| crystal | space group | system | theory | remark | residual resistivity per atomic percent in the dilute limit [μΩ cm per at.%] |
|---|---|---|---|---|---|
| Al<sub>3</sub>Zr | No. 221 | O<sub>i</sub> | LAK + defect scattering theory | not checked against measurements | 10.6 |